Computed values

- ScVCl6 [No. 163]: DFT (r2SCAN) (remark: the magnetic order is undecided) net magnetic moment μ 0.00 μB per atom
- La2Cu2Al [No. 15]: r2SCAN, at 300 K with vibrations r2SCAN volume at 300 K including vibrational effects 22.83 Å3/atom